Simulation summary

Q: What does r2SCAN+rVV10 give for CsBaAsS4 [Pnma]?
A: The mean Bader charge (Cs) is 0.83 e, the mean Bader charge (Ba) is 1.53 e, the mean Bader charge (As) is 1.19 e and the mean Bader charge (S) is -0.89 e.

Task: estimate the hybrid DFT (HSE06) result for Cs2InCrF6 [Fm-3m].
Answer: computed band gap 4.5 eV